DFT results

SrPdMnGe$_2$ in I$\bar{4}$m2, no. 119
functional: PBEsol+DMFT
largest persistent d-electron local moment in the paramagnet: 2.997 μB
largest instantaneous d-electron local moment: 3.286 μB

V$_3$GaO$_8$ in P1, no. 1
functional: PBEsol+DMFT
largest persistent d-electron local moment in the paramagnet: 1.031 μB
largest instantaneous d-electron local moment: 1.699 μB